Simulation summary

compound & symmetry & system & functional & remark & result & expt. \\
\hline
CuAu-ordered CuInS2 & P-4m2 & Sb substituting for In, 12.5% Sb & B1WC & - & theoretical max. energy gap near E_F 1.354 eV; theoretical energy gap between occupied and unoccupied states 1.354 eV & undoped CuInS2 (chalcopyrite, I-42d): band gap 1.55 eV (direct) \\
ordered InSe0.875S0.125 & P3m1, no. 156 & V_Se^{×} defect (site 7 of 7), 48-atom supercell & HSE06+D3(BJ) & - & theoretical max. energy gap near E_F 0.939 eV; theoretical energy gap between occupied and unoccupied states 0.939 eV & - \\
elpasolite Cs2NaLaCl6 & Fm-3m & - & DFT-HSE06 & - & theoretical max. energy gap near E_F 6.606 eV; theoretical energy gap between occupied and unoccupied states 6.606 eV & - \\
RuAgKCl6 & P312, no. 149 & - & DFT (LDA) & - & theoretical max. energy gap near E_F 1.409 eV; theoretical energy gap between occupied and unoccupied states 0.046 eV & - \\
ordered Sr0.75Ca0.25HfO3 & Pm, no. 6 & S_O defect (site 2 of 8), sublattice concentration 1/24 & RS-DDH & - & theoretical max. energy gap near E_F 5.890 eV; theoretical energy gap between occupied and unoccupied states 5.890 eV & - \\
PbCdCs2 & Cmcm, no. 63 & - & r²SCAN+rVV10+SOC & - & theoretical max. energy gap near E_F 0.413 eV; theoretical energy gap between occupied and unoccupied states 0.413 eV & - \\
Zn2HgSeTe2 & P1, no. 1 & Hg_i^{×} defect, 24-atom supercell & PBEsol0 & - & theoretical max. energy gap near E_F 0.882 eV; theoretical energy gap between occupied and unoccupied states 0.882 eV & - \\
MgSrSe2 & R-3m, no. 166 & Lu_Sr defect, sublattice concentration 1/7 & DFT-PBEsol & - & theoretical max. energy gap near E_F 2.066 eV; theoretical energy gap between occupied and unoccupied states 0.000 eV & - \\
ZnTe & P6_422, no. 181 & Ir_Zn defect, sublattice concentration 1/12 & DFT (LDA) & - & theoretical max. energy gap near E_F 0.249 eV; theoretical energy gap between occupied and unoccupied states 0.000 eV & undoped ZnTe (F-43m): band gap 2.3 eV (300 K) \\
Cs2PbF6 & P-3m1 & neutral Pb interstitial, 27-atom cell & B1WC & - & theoretical max. energy gap near E_F 2.650 eV; theoretical energy gap between occupied and unoccupied states 2.528 eV & - \\
GaCd2LiS4 & I-42m, no. 121 & - & r²SCANh & - & theoretical max. energy gap near E_F 3.110 eV; theoretical energy gap between occupied and unoccupied states 3.110 eV & - \\
low-pressure Mg3BN3 & - & - & DD-RSH-CAM & - & theoretical max. energy gap near E_F 3.529 eV; theoretical energy gap between occupied and unoccupied states 3.529 eV & - \\
MgCd2ZnS4 & R3m & neutral Zn-on-Mg antisite, 32-atom cell & SCAN & - & theoretical max. energy gap near E_F 1.862 eV; theoretical energy gap between occupied and unoccupied states 1.862 eV & - \\
Ge7SbSi16 & Pm & middle pair & DFT-r2SCAN & - & theoretical max. energy gap near E_F 0.295 eV; theoretical energy gap between occupied and unoccupied states 0.000 eV & - \\
MgCd3O4 & Cmmm & neutral Mg vacancy, 32-atom cell & DFT-HSE06 & doubtful & theoretical max. energy gap near E_F 1.391 eV; net spin magnetisation per cell 2 μ_B & - \\
ilmenite SnCdO3 & - & Te_Sn defect, sublattice concentration 1/8 & SCAN & - & theoretical max. energy gap near E_F 1.033 eV; theoretical energy gap between occupied and unoccupied states 1.033 eV & undoped SnCdO3 (ilmenite, R-3): band gap 3.07 eV \\